Calculations on the etch reaction SnF4(s) + 2 H(Me2amd)(g) → SnF2(Me2amd)2(g) + 2 HF(g) (Me2amd = N,N'-dimethylacetamidinate) of solid SnF4 [I4/mmm] with rev-vdW-DF2//r2SCAN+rVV10 (remark: only r2SCAN+rVV10 has a lab check's verdict) yield a ΔE_rxn per atom removed (overall reaction) of 0.77 eV. Calculations on the etch reaction CaF2(s) + HCOOH(g) → CaF(HCOO)(g) + HF(g) of solid CaF2 [Fm-3m] with HSE06-D3(BJ)//r2SCAN+rVV10 (remark: only r2SCAN+rVV10 has a lab check's verdict) yield a ΔE_rxn per atom removed (overall reaction) of 4.11 eV. With rev-vdW-DF2//r2SCAN+rVV10, we obtain for the etch reaction LaF3(s) + 2 Htfac(g) → LaF(tfac)2(g) + 2 HF(g) (tfac = trifluoroacetylacetonate) of solid LaF3 [P-3c1] (remark: only r2SCAN+rVV10 has a lab check's verdict) a ΔE_rxn per atom removed (overall reaction) of 3.37 eV. Calculations on the etch reaction GaF3(s) + 3 CF3COOH(g) → Ga(CF3COO)3(g) + 3 HF(g) of bulk GaF3 [R-3c] with ωB97M-V//r2SCAN+rVV10 (remark: only r2SCAN+rVV10 has a lab check's verdict) yield a ΔE_rxn per atom removed (overall reaction) of 2.28 eV. With r2SCAN+rVV10, we obtain for the etch reaction CuCl(s) + N2H4(g) → CuCl(N2H4)(g) of solid CuCl [F-43m] a ΔE_rxn per atom removed (overall reaction) of 0.60 eV. Calculations on the reaction Zr* + 4 F* + pyridine(g) → Zr vacancy + ZrF4(py)(g) (py = pyridine) at a top Zr atom (originally bonded to 6 F; already out on the surface, 6.4 Å from its lattice site) on F-covered monoclinic ZrO2(-111), 18.0 F atoms/nm² (reconstructed surface, 1.33 nm² cell) with rev-vdW-DF2//r2SCAN+rVV10 (remark: not checked against measurements; the surface has many rebuilt forms, and lower ones may exist; the surface is metastable, as it has a lower form) yield a ΔE_rxn per atom removed (overall reaction) of 1.01 eV. With rev-vdW-DF2//r2SCAN+rVV10, we obtain for the reaction Zr* + 4 F* + 4 Ga(NMe2)3(g) → Zr vacancy + Zr(NMe2)4(g) + 4 GaF(NMe2)2(g) at a top Zr atom (originally bonded to 6 F) on β-ZrF4(-111) surface (cell area 1.80 nm²) (remark: r2SCAN+rVV10 missed its lab check on which materials etch) a ΔE_rxn per atom removed (overall reaction) of 3.96 eV. Calculations on the reaction Mg* + 2 HCl(g) + 2 THF(g) → Mg vacancy holding 2 H + MgCl2(THF)2(g) at a top Mg atom (originally bonded to 5 O) on bare MgO(100) surface (cell area 1.41 nm²) with RPBE//r2SCAN+rVV10 (remark: not checked against measurements) yield a ΔE_rxn per atom removed (overall reaction) of -0.77 eV. Calculations on the reaction Zr* + 4 F* + 4 Hhfac(g) → Zr vacancy + Zr(hfac)4(g) + 4 HF(g) at a top Zr atom (originally bonded to 6 F) on ZrF4 in the amorphous phase (cell area 1.39 nm²) with r2SCAN+rVV10 (remark: this method missed its lab check on which materials etch; one site of one small amorphous model) yield a ΔE_rxn per atom removed (overall reaction) of 2.37 eV. Calculations on the etch reaction AgCl(s) + CO(g) → AgCl(CO)(g) of solid AgCl [Fm-3m] with RPBE//r2SCAN+rVV10 (remark: only r2SCAN+rVV10 has a lab check's verdict) yield a ΔE_rxn per atom removed (overall reaction) of -0.10 eV. Calculations on the reaction Ba* + 2 F* + Si(CH3)3(OCH3)(g) → Ba vacancy + BaF(OCH3)(g) + SiF(CH3)3(g) at a top Ba atom (originally bonded to 7 F) on (111) BaF2 (cell area 1.48 nm²) with ωB97M-V//r2SCAN+rVV10 (remark: r2SCAN+rVV10 missed its lab check on which materials etch) yield a ΔE_rxn per atom removed (overall reaction) of 6.42 eV. With HSE06-D3(BJ)//r2SCAN+rVV10, we obtain for the etch reaction SrF2(s) + en(g) → SrF2(en)(g) (en = ethylenediamine) of bulk SrF2 [Fm-3m] (remark: only r2SCAN+rVV10 has a lab check's verdict) a ΔE_rxn per atom removed (overall reaction) of 3.16 eV. With rev-vdW-DF2//r2SCAN+rVV10, we obtain for the reaction Sc* + 3 F* + 2 PEt3(g) → Sc vacancy + ScF3(PEt3)2(g) at a top Sc atom (originally bonded to 5 F) on ScF3(100) (5-fold-coordinated site) (cell area 1.62 nm²) (remark: not checked against measurements; includes a rearrangement of the surface; the vacancy's form may be peculiar to r2SCAN+rVV10) a ΔE_rxn per atom removed (overall reaction) of 2.88 eV. Calculations on the etch reaction PdCl2(s) + CH3OH(g) → PdCl(OCH3)(g) + HCl(g) of solid PdCl2 [Pnnm] with rev-vdW-DF2//r2SCAN+rVV10 (remark: only r2SCAN+rVV10 has a lab check's verdict) yield a ΔE_rxn per atom removed (overall reaction) of 3.13 eV. With RPBE//r2SCAN+rVV10, we obtain for the reaction Al* + 3 F* + 2 CH3CN(g) → Al vacancy + AlF3(CH3CN)2(g) at a top Al atom (originally bonded to 6 F) on six-coordinate site of α-AlF3(01-12) (cell area 1.92 nm²) (remark: not checked against measurements) a ΔE_rxn per atom removed (overall reaction) of 2.00 eV. Calculations on the reaction Mg* + 2 F* + Hdmae(g) → Mg vacancy + MgF(dmae)(g) + HF(g) (dmae = 2-dimethylaminoethoxide) at a top Mg atom (originally bonded to 5 F) on MgF2(110) (1.58 nm² cell) with r2SCAN+rVV10 (remark: this method missed its lab check on which materials etch) yield a ΔE_rxn per atom removed (overall reaction) of 6.02 eV. Calculations on the reaction Ni* + 2 F* + PMe3(g) → Ni vacancy + NiF2(PMe3)(g) at a top Ni atom (originally bonded to 5 F) on (110) NiF2 (cell area 1.20 nm²) with RPBE//r2SCAN+rVV10 (remark: not checked against measurements; a structure isn't fully relaxed; another spin state is close in energy) yield a ΔE_rxn per atom removed (overall reaction) of 1.38 eV. Calculations on the reaction Cd* + 2 F* + 2 CH3OH(g) → Cd vacancy + Cd(OCH3)2(g) + 2 HF(g) at a top Cd atom (originally bonded to 7 F) on (111) CdF2 (cell area 1.50 nm²) with HSE06-D3(BJ)//r2SCAN+rVV10 (remark: r2SCAN+rVV10 missed its lab check on which materials etch) yield a ΔE_rxn per atom removed (overall reaction) of 5.03 eV. With rev-vdW-DF2//r2SCAN+rVV10, we obtain for the reaction Al* + 3 F* + 2 THF(g) → Al vacancy + AlF3(THF)2(g) at a top Al atom (originally bonded to 3 F and 3 O) on fluorine-passivated α-Al2O3(0001) with 10.2 fluorine atoms per nm² (reconstructed surface, 1.37 nm² cell) (remark: not checked against measurements; the surface has many rebuilt forms, and lower ones may exist) a ΔE_rxn per atom removed (overall reaction) of 1.82 eV. With rev-vdW-DF2//r2SCAN+rVV10, we obtain for the reaction Mn* + 2 Cl* + 2 CH3OH(g) → Mn vacancy + Mn(OCH3)2(g) + 2 HCl(g) at a top Mn atom (originally bonded to 5 Cl) on (10-14) MnCl2 (cell area 1.58 nm²) (remark: r2SCAN+rVV10 missed its lab check on which materials etch) a ΔE_rxn per atom removed (overall reaction) of 3.83 eV. Calculations on the etch reaction CuI(s) + 2 PMe3(g) → CuI(PMe3)2(g) of solid CuI [F-43m] with RPBE//r2SCAN+rVV10 (remark: only r2SCAN+rVV10 has a lab check's verdict) yield a ΔE_rxn per atom removed (overall reaction) of -1.05 eV. With r2SCAN+rVV10, we obtain for the etch reaction LaCl3(s) + 2 H2(g) → LaH2Cl(g) + 2 HCl(g) of bulk LaCl3 [P63/m] a ΔE_rxn per atom removed (overall reaction) of 8.49 eV. With RPBE//r2SCAN+rVV10, we obtain for the etch reaction InF3(s) + 2 CF3COOH(g) → InF(CF3COO)2(g) + 2 HF(g) of bulk InF3 [R-3c] (remark: only r2SCAN+rVV10 has a lab check's verdict) a ΔE_rxn per atom removed (overall reaction) of 1.38 eV. With rev-vdW-DF2//r2SCAN+rVV10, we obtain for the reaction Fe* + 2 Hhfac(g) → Fe(hfac)2(g) + H2(g) at the added Fe atom (originally bonded to 4 Fe) on Fe(110) + adatom (cell area 1.44 nm²) (remark: not checked against measurements) a ΔE_rxn per atom removed (overall reaction) of -0.62 eV.